Calculated properties

DFT (PBEsol) gives the Sn$_{2}$OFBr (110) surface (space group Cmme, orthorhombic) (5.1 Å film) a surface energy of 0.2 J/m2.
PET-OMat-S (machine-learned potential) gives the (10-10) surface of CrPdAs (space group P-62m) (16.8 Å film) a surface energy of 0.9 J/m2.
r2SCAN meta-GGA gives the (100) surface of CeAgAs2 (space group P4/nmm) (6.1 Å film) (remark: doubtful: it includes the strain energy of another functional's geometry) a surface energy of 1.3 J/m2.
r2SCAN+D3(BJ) gives the AlCuIrRu (110) surface (space group P4mm, tetragonal) (6.1 Å film) a surface energy of 2.7 J/m2.
HISS gives the Cu$_{5}$Rh (101) surface (space group P4/mmm, tetragonal) (10.0 Å film) (remark: doubtful: it includes the strain energy of another functional's geometry) a surface energy of 1.6 J/m2.
r2SCAN meta-GGA gives the (100) surface of BaMgZnGa2 (space group I-4m2) (4.5 Å film) a surface energy of 0.7 J/m2.
HSE06 hybrid DFT predicts that the Cu$_{2}$CoZr (100) surface (space group I4/mmm, tetragonal) (7.2 Å film) (remark: doubtful: it includes the strain energy of another functional's geometry) has a surface energy of 2.1 J/m2.
DFT (PBEsol) predicts that the V$_{2}$NbC (010) surface (space group Cmcm, orthorhombic) (4.4 Å film) has a surface energy of 3.0 J/m2.
PET-OMAD-S (machine-learned potential) predicts that the Pd$_{2}$ZrHf$_{3}$ (110) surface (space group P4mm, tetragonal) (4.6 Å film) has a surface energy of 1.7 J/m2.
r2SCAN meta-GGA gives the (101) surface of Ag9Cu (space group P4/mmm) (11.3 Å film) a surface energy of 1.1 J/m2.
r2SCAN+rVV10 gives the (001) surface of NiBiSe (space group P213) (6.1 Å film) a surface energy of 0.7 J/m2.
DFT-LDA predicts that the (010) surface of Ca5As4P4 (space group C2/m) (12.1 Å film) (remark: doubtful: it includes the strain energy of another functional's geometry) has a surface energy of 0.7 J/m2.